Computed values

SCAN predicts that InAl5As6 (space group P-31m) (uniaxial [1-100] strain of -2%) has a density of states within about 0.4 eV of the Fermi energy of 0.275 states/eV per atom.
GAM gives GaInCu2Te4 (space group I-4) a volume of 31.8 A^3/atom.
mBEEF gives TaW2MoP4 (space group P3m1) a density of states within about 0.2 eV of the Fermi energy of 0.413 states/eV per atom.
SevenNet-0 (machine-learned potential) predicts that PtNi4 (space group I4/m) (-4.5% uniaxial strain along [110]) has a strain-induced change in total energy of 8.526 meV/atom and a stress along the uniaxial loading direction (positive for tension) of -4.636 GPa.